Calculated properties

At the PET-OMat-S+D3(BJ) (machine-learned potential) level, a Hf dopant on a Zr site (Hf_{Zr}) (site 1 of 2) in Zr₂GeSiO₈ [I-4, #82] (1 in every 8 substituted) shows a substitutional energy of -0.32 eV.
At the rSCAN level, the (110) surface of tetragonal GeS2 [I-42d] (9.8 Å film) shows a CBM depth below vacuum of 4.70 eV.
When undoped CaCl2 (Pnnm) is measured, the band gap is 10.5 eV (single crystal, XPS and quantum yield). According to HSE06@PBE, a S dopant on a Cl site (S_{Cl}) in orthorhombic CaCl₂ [Pnnm, #58] (12.5% S doping) has a theoretical max. energy gap near E_F of 3.616 eV, a theoretical gap between the highest occupied and lowest unoccupied levels of 2.177 eV, a net spin magnetisation per cell of 1 Bohr magnetons and a maximum atom-resolved spin moment of 0.439 Bohr magnetons.
At the DFT-LDA level, a freestanding sheet of niobium tungsten sulfide NbW₂S₆ [Cm, #8] (1 ML) (remark: doubtful: it includes the strain energy of another functional's geometry) shows a formation energy from the elements of -1.02 eV atom⁻¹.
According to HSE, the neutral C vacancy (V_{C}) in Sn₃SiC₄ [P-43m, #215] (32 atoms/cell) has a theoretical max. energy gap near E_F of 1.259 eV and a theoretical gap between the highest occupied and lowest unoccupied levels of 0.000 eV.
According to DFT-LDA, a TiSiO₄(100) slab [Cmmm, #65] (9.4 Å thin film) has a CBM depth below vacuum of 7.19 eV.
At the r²SCAN level, P substituting for O in Al2O3 [R-3] (1 in 24) shows a net spin magnetisation per cell of 0.999 Bohr magnetons and a maximum atom-resolved spin moment of 0.355 Bohr magnetons.
At the r2SCAN+rVV10 level, the neutral K vacancy (V_{K}) in potassium osmium bromide K₂OsBr₆ [Fm-3m, #225] (relative to the pure elements, supercell of 36 atoms) (remark: doubtful: it includes the strain energy of another functional's geometry) shows a formation enthalpy of 3.97 eV.
At the MACE-MPA-0+D3(BJ) (machine-learned potential) level, an Al₂PSb(11-20) slab [P3m1, #156] (12.3 Å thin film) shows a surface energy per unit area of 0.65 J/m^2.
According to DFT-LDA, a freestanding sheet of niobium molybdenum tungsten selenide Nb₂MoWSe₈ (remark: doubtful: it includes the strain energy of another functional's geometry) has a formation energy from the elements of -0.69 eV atom⁻¹.
At the HSE level, neutral Ga on the S site (Ga_{S}) (site 2 of 4) in In₃Ga₉Te₂SeS₉ [P31m, #157] (24 atoms/cell) shows a theoretical max. energy gap near E_F of 0.911 eV and a theoretical gap between the highest occupied and lowest unoccupied levels of 0.000 eV.
According to r²SCAN, the cadmium zinc selenide CdZnSe₂ [P3m1, #156] has a lattice parameter a of 4.154 Å, a c-axis length of 6.890 Å, a crystal density of 5.415 g/cc, an average distance from each atom to its closest neighbor of 2.506 Å and a shortest interatomic contact of 2.448 Å.
According to PBE+D3(BJ), the (10-11) surface of ilmenite NaSbO3 [R-3] (9.0 Å film) has a CBM depth below vacuum of 4.50 eV.
At the r2SCAN+rVV10 level, Ge₂Sb₂S₅ [P-3m1, #164] shows a formation energy from the elements of -0.27 eV atom⁻¹.
Experiment gives bulk BiOBr (P4/nmm) an optical gap of 2.72 eV (powder, Kubelka-Munk plot, indirect (exponent 1/2), UV-vis diffuse reflectance). At the HSE06@PBE level, a sheet of tetragonal BiOBr [P4/nmm] (2 layers) shows a theoretical E_g of 3.15 eV.
According to r²SCAN, the (11-20) facet of magnesium zinc selenide MgZnSe₂ [R3m, #160] (4.0 Å thin film) has a CBM depth below vacuum of 3.01 eV.
At the GGA-PBEsol level, a vanadium dopant on a Sc site in B1 ScN (1 in every 16 substituted) shows a lattice parameter a of 4.441 Å, a mean dopant–neighbour distance over the 6 closest atoms of 2.126 Å and a change in average atomic volume of -2.124 %.
According to HSE, a sheet of BiScSb2Se2Te4 (remark: doubtful: it includes the strain energy of another functional's geometry) has a ΔE_mix vs. isostructural 2D BiSb₃Se₂Te₄ and 2D BiSc₃Se₂Te₄ of -27.77 meV atom⁻¹.
According to GGA-PBEsol, Mg substituting for In in CuAu-I ordered InGaAs2 [P-4m2] (1 in 8) has a substitutional energy of 0.02 eV.
At the GGA-PBEsol level, Si₅GeN₈ [Pm, #6] shows a crystal density of 3.577 g/cc, an average distance from each atom to its closest neighbor of 1.742 Å, a lattice parameter a of 7.680 Å, a lattice parameter b of 2.939 Å, a c-axis length of 7.703 Å and a conventional unit-cell parameter β of 119.8 deg.
Measurements on VO2 (P42/mnm) find a formation enthalpy of -713 kJ/mol (tetragonal). According to RPBE, tetragonal rutile VO₂ (remark: doubtful: it includes the strain energy of another functional's geometry) has a formation energy from the elements of -2.12 eV atom⁻¹.
At the GGA-PBEsol level, a Sb dopant on a Se site (Sb_{Se}) in Bi₂O₂Se [I4/mmm, #139] (1 in every 5 substituted) (remark: doubtful) shows a net spin magnetisation per cell of 0.999 Bohr magnetons and a maximum atom-resolved spin moment of 0.290 Bohr magnetons.
In the lab, ZrO2 (monoclinic, P21/c) shows a mean surface energy of 2.9 J/m² (surface enthalpy, hydrated surface, averaged over facets, calorimetry on nanoparticles). According to PW91, the (100) facet of zirconium oxide ZrO₂ [Pca2₁, #29] (10.5 Å thin film) (remark: doubtful: it includes the strain energy of another functional's geometry) has a surface energy per unit area of 1.15 J/m^2.
According to GGA-PBEsol, the (010) surface of MgCd2S3 [Imm2] (18.4 Å film) has a surface energy per unit area of 0.45 J/m^2.